{"compound": "Fe₁₁Co₂Pd₃", "space_group": "Pm3̄m", "method": "r2SCAN meta-GGA", "calculated band gap [eV]": 0.00}
{"compound": "MnVO₄", "space_group": "Cm", "method": "r²SCAN+U", "largest atomic magnetic moment [Bohr magnetons]": 3.37, "saturation magnetization [T]": 0.00, "energy advantage of parallel spin alignment over the best alternative arrangement [meV per magnetic atom]": -1}
{"compound": "LaZnO₂", "space_group": "P4/nmm", "method": "r2SCAN meta-GGA", "magnetic moment per atom [Bohr magnetons per atom]": 0.00}
{"compound": "SrBi₂SiO₆", "space_group": "Cmc2₁", "method": "r2SCAN meta-GGA", "theoretical density [g cm⁻³]": 6.92, "cohesive energy E_c [eV per atom]": 5.07}